Simulation summary

| crystal | symmetry | system | method | remark | result |
|---|---|---|---|---|---|
| KSrHf2O6 | P4/mmm | - | HSE06 hybrid DFT | without LO-TO splitting | maximum zone-center phonon frequency (no LO-TO splitting) 777 cm-1 |
| MgTlBiCl6 | P312, trigonal | (11-20) plane strained biaxially by -1.2% | RS-DDH | - | computed min. direct gap 5.473 eV |
| In2S | Cmcm | -1.5% biaxial strain in the (001) plane | r2SCAN meta-GGA | - | computed E_gap 0.00 eV |
| CsMgRhCl6 | P312, trigonal | - | DFT (PBEsol) | - | bulk elastic modulus 20 GPa |
| Mg2TaN3 | C2/m | - | PET-MAD-S 1.6+D3(BJ) (machine-learned potential) | - | atomic volume 10.3 Å³/atom |
| InAl2N3 | P-3m1, trigonal | uniaxial strain ∥ [11-20]: +1.6% | HSE06+BSE | - | refractive index at 589 nm including excitonic effects 2.521 |
| Sc2SiGeSe6 | R3, rhombohedral | - | HSE06+D3(BJ) | - | computed E_gap 1.87 eV |
| Cd3ZnIn2 | P4/mmm, tetragonal | - | DFT (PBEsol) | - | bulk elastic modulus 53 GPa |
| Sn2PbSi | C2, monoclinic | - | DFT-LDA | - | atomic volume 30.0 Å³/atom |
| BaCuBi | P-6m2 | - | PET-OMAD-S (machine-learned potential) | - | bulk elastic modulus 40 GPa |
| Al4PAs3 | Pmm2 | -4.5% uniaxial strain along [001], other dimensions held | r2SCAN meta-GGA | - | E_strained − E_unstrained 17.54 meV per atom; uniaxial tensile stress (negative in compression) -5.657 GPa |
| CuSbSn | P4/nmm, tetragonal | - | DFT-LDA | - | formation enthalpy 0.07 eV/atom |
| InGa3PSb3 | P3m1, trigonal | - | DFT (PBEsol) | - | atomic volume 27.8 Å³/atom |
| VTiSi | P4/nmm, tetragonal | - | HSE06 hybrid DFT | - | DOS within ~0.2 eV of EF 0.527 states/eV per atom |
| CdI2-type SnSe2 | - | (0001) plane strained biaxially by +1.5% | rev-vdW-DF2 | without LO-TO splitting | maximum zone-center phonon frequency (no LO-TO splitting) 227 cm-1 |
| Mg3ZnO4 | C2/m, monoclinic | (100) plane strained biaxially by -1.5% | rigid-ion Morse (force field) | - | E_strained − E_unstrained 4.911 meV per atom; average in-plane stress (tensile positive) -5.712 GPa |